With DFT-HSE06, we obtain for a pair made of a hydrogen interstitial defect and a substitutional silicon impurity at the hafnium site (Hᵢ–Si_Hf) in polar orthorhombic hafnium oxide (Pca2₁) (charge 0, spin 1/2, about C1 symmetry, nucleus: O with 1 Si at 1.66 Å and 2 Hf at 2.10 to 2.26 Å, 1.66 Å from the atom with the most spin) (remark: this charge is never the stable one; the electron may be partly the host's own) an isotropic ¹⁷O hyperfine coupling a of -38.5 MHz, an axial ¹⁷O hyperfine coupling b (A∥ = a + 2b) of -8.93 MHz, a net spin on the atom (in its Voronoi cell) of 0.052 electrons, a net s spin on the atom (in its PAW sphere) of 0.004 electrons and a net p spin on the atom (in its PAW sphere) of 0.039 electrons.

Calculations on a substitutional gold impurity at the aluminum site (AuAl) in α-alumina (R3̄c) (charge +1, spin 1/2, about C1 symmetry, nucleus: O with 3 Al at 1.86 to 2.00 Å and 1 Au at 1.97 Å, 1.97 Å from the atom with the most spin) with DFT-HSE06 yield an isotropic ¹⁷O hyperfine coupling a of -10.4 MHz, an axial ¹⁷O hyperfine coupling b (A∥ = a + 2b) of -4.90 MHz, a quadrupole coupling eQVzz/h of ¹⁷O of -7.74 MHz, a field-gradient asymmetry η of 0.41, a net spin on the atom (in its Voronoi cell) of 0.023 electrons and a net s spin on the atom (in its PAW sphere) of 0.001 electrons.